First-principles data

Within r²SCAN, PaAs in Fm-3m is found to have an atomic volume of 24.1 Å³ per atom. Within r²SCAN, cubic Fe₃Sb in Pm3̄n, #223 is found to have an atomic volume of 14.0 Å³ per atom. Within r²SCAN, MgHfS3 in R3c is found to have an atomic volume of 20.7 Å³ per atom. Within r²SCAN, tetragonal YHfZr₄GeNbO₁₆ in P4̄2m, #111 is found to have an atomic volume of 11.3 Å³ per atom.